Within r2SCAN with a full core hole, an O atom (of a hydroxyl; neighbours In at 2.18 Å (which has 6 O), In at 2.25 Å (6 O); H at 0.967 Å; 0.97 Å from the defect) at interstitial H (charge +1; as a hydroxyl; nearest metals In at 2.7 Å, In at 2.8 Å, In at 3.0 Å, Ga at 3.2 Å and Ga at 3.3 Å) in reduced-density amorphous InGaZnO4 (ρ = 5.53 g cm⁻³) (1 eV broadening, energy scale calibrated to ZnO's measured peak) (remark: such values missed their lab check; a learned potential made the glass; includes a lasting rearrangement of the glass) is found to have an onset of the O K-edge absorption (where the cross-section reaches 0.25 Mb) of 532.73 eV, a centroid of the O K-edge absorption (over 528 to 548 eV) of 539.07 eV, a peak energy of the O K-edge absorption (1st of 2 peaks) of 535.0 eV and a peak energy of the O K-edge absorption (2nd of 2 peaks) of 538.8 eV. An O atom (neighbours Ga at 1.83 Å (which has 4 O), In at 2.10 Å (5 O), In at 2.26 Å (5 O)) in amorphous In-Ga-O with In:Ga = 1:2 (defect-free, quenched sample 4, 1 eV broadening, energy scale calibrated to ZnO's measured peak) was studied in LAK with a full core hole on r2SCAN geometries (remark: such values missed their lab check; a learned potential made the glass), where its onset of the O K-edge absorption (where the cross-section reaches 0.25 Mb) equals 532.08 eV, its centroid of the O K-edge absorption (over 528 to 548 eV) equals 537.95 eV, its peak energy of the O K-edge absorption (1st of 3 peaks) equals 533.5 eV, its peak energy of the O K-edge absorption (2nd of 3 peaks) equals 535.6 eV and its peak energy of the O K-edge absorption (3rd of 3 peaks) equals 544.7 eV. An O atom (neighbours Ga at 2.09 Å (which has 5 O), In at 2.12 Å (5 O), In at 2.13 Å (6 O), In at 2.24 Å (6 O)) in amorphous In-Ga-Zn oxide (In:Ga:Zn = 3:2:1) (defect-free, quenched sample 4, 1 eV broadening, energy scale calibrated to ZnO's measured peak) was studied in r2SCAN with a full core hole (remark: such values missed their lab check; a learned potential made the glass), where its onset of the O K-edge absorption (where the cross-section reaches 0.25 Mb) equals 531.87 eV, its centroid of the O K-edge absorption (over 528 to 548 eV) equals 538.44 eV, its peak energy of the O K-edge absorption (1st of 2 peaks) equals 533.5 eV and its peak energy of the O K-edge absorption (2nd of 2 peaks) equals 539.4 eV. Within LAK with a full core hole on r2SCAN geometries, an O atom (neighbours Ga at 1.93 Å (which has 4 O), In at 2.16 Å (6 O), In at 2.18 Å (5 O), In at 2.41 Å (6 O)) in amorphous In-Ga-Zn-O (In:Ga:Zn = 2:3:1) (defect-free, quenched sample 2, 1 eV broadening, energy scale calibrated to ZnO's measured peak) (remark: such values missed their lab check; a learned potential made the glass) is found to have an onset of the O K-edge absorption (where the cross-section reaches 0.25 Mb) of 531.80 eV, a centroid of the O K-edge absorption (over 528 to 548 eV) of 538.61 eV, a peak energy of the O K-edge absorption (1st of 2 peaks) of 533.6 eV and a peak energy of the O K-edge absorption (2nd of 2 peaks) of 538.2 eV.